DFT results

Formula & Space group & Method & Result \\
\hline
tetragonal Cs$_3$I$_6$La & P4$_2$/m & r2SCAN+rVV10 & conduction-band density-of-states effective mass 31 m_e; 300 K effective density of conduction-band states N$_C$ 4.3e+21 cm⁻³; splitting between the lowest and second-lowest conduction bands 0.00 eV; hole mass 10 m_e; hole DOS mass m$_{dh}$ 11 m_e; valence band effective density of states N$_v$ at 300 K 9.5e+20 cm⁻³ \\
monoclinic Ac$_3$Cu$_2$O$_9$Ru & C2/m & r2SCAN+U & heat of formation -2.41 eV/atom \\
hexagonal Co$_3$Sc$_2$Sn & P6$_3$/mmc & r2SCAN meta-GGA & elastic stiffness constant C$_{11}$ 220 GPa; elastic stiffness constant C$_{12}$ 70.6 GPa; elastic stiffness constant C$_{13}$ 78.8 GPa; elastic stiffness constant C$_{33}$ 177 GPa; elastic stiffness constant C$_{44}$ 36.2 GPa \\
monoclinic TaCuTe₂ & P2₁/m & HSE06 hybrid DFT & theoretical bandgap 0.00 eV \\